Computed values

GGA-PBE predicts that CoPd (001) [Fd-3m] (7.5 Å thin film) has a work function φ of 4.8 eV.
GGA-PBE gives Cd$_{\mathrm{Bi}}$ in a sheet of BiSbTe$_{3}$ (1/4 substitution) (remark: doubtful) a work function φ of 5.2 eV.
GGA-PBE predicts that MnP-type PtSi (001) (11.8 Å thin film) has a work function φ of 4.8 eV. Experiment gives PtSi (Pnma) a work function of 4.97 eV.
GGA-PBEsol predicts that AgCuNiSn (110) [F-43m] (6.5 Å thin film) has a work function φ of 4.6 eV.
GGA-PBE gives B20 CoGe (001) [P2$_{1}$3] (9.3 Å thin film) (remark: doubtful) a work function φ of 4.5 eV.
LDA predicts that Al$_{2}$Cu (100) [C2/m] (4.0 Å thin film) has a work function φ of 4.4 eV.
HSE predicts that a (11-20) film of TaN (thickness ≈ 10 Å, V substituted for the outermost Ta) (remark: doubtful: this k-mesh is coarse for a metal) has a work function φ of 3.6 eV.
GGA-PBEsol gives Zr$_{3}$CN$_{2}$ (10-10) [P-3m1] (5.6 Å thin film) a work function φ of 3.6 eV.